Within DFT (r2SCAN), Li3NaO6Ru2 (C2/m, no. 12) is found to have an energy of formation of -1.66 eV per atom.
Within r2SCAN+rVV10, C14H12N2O4 (P-1, no. 2) is found to have an electrons per atom (filled shells, N 2p) of 3.6 and a band centre from the valence band top (filled shells, N 2p) of -3.81 eV.
Bi2TaTi8 (C2/m, no. 12) was studied in DFT (r2SCAN), where its bulk modulus equals 112 GPa.
AgAlAuPd (P4mm, no. 99) was studied in DFT (r2SCAN) (remark: metallic, and in good metals electrons carry most of the heat), where its bulk over shear modulus equals 3.64, its longitudinal sound speed equals 4.04 km/s, its transverse sound speed equals 1.81 km/s, its mean sound speed equals 2.05 km/s, its Debye temperature equals 242 K and its minimum lattice thermal conductivity equals 0.68 W/(m K).
DyIrIn (P-62m) was studied in DFT (r2SCAN), where its shear modulus equals 37.9 GPa, its Young's modulus equals 103 GPa, its Poisson ratio equals 0.36, its density equals 12.3 g/cm³, its hydrostatic bulk modulus equals 121 GPa and its universal anisotropy index equals 0.27.
Within DFT (r2SCAN), AgIrO6Te (P-31c, no. 163) is found to have a net moment of 0.00 μB per atom.
Within DFT (r2SCAN), Co2CuSc3 (P4/mmm, no. 123) is found to have an electrons per atom (filled shells, Sc 3d) of 2.0, a band centre from the Fermi level (filled shells, Sc 3d) of -1.86 eV, an electrons per atom (filled shells, Co 3d) of 7.9, a band centre from the Fermi level (filled shells, Co 3d) of -1.92 eV, an electrons per atom (filled shells, Cu 3d) of 9.7 and a band centre from the Fermi level (filled shells, Cu 3d) of -3.42 eV.
InNi4Y4 (C2/m, no. 12) was studied in DFT (r2SCAN), where its states at the Fermi level equals 0.74 per eV per atom.
Within DFT (r2SCAN), CuGaInO4 (R3m, no. 160) is found to have a magnetisation of 0.15 T and a spin polarisation at Fermi level of -92 %.
Within DFT (r2SCAN), Pt5Cu (Cmmm) is found to have an interband ε2 (0.5 eV) of 153, an interband ε2 (0.75 eV) of 108, an interband ε2 (1 eV) of 81, an interband ε2 (1.25 eV) of 52, an interband ε2 (1.5 eV) of 35 and an interband ε2 (2 eV) of 22.
Within r2SCAN+rVV10, ClCuSe (Cmce, no. 64) is found to have a hole mass (along a) of 0.34 m_e, a hole mass (along c) of 0.34 m_e and a hole mass (along b) of 4.8 m_e.
CuGaRhO4 (Imma) was studied in r2SCAN+U, where its energy above hull equals 31 meV/atom and its density equals 6.69 g/cm³.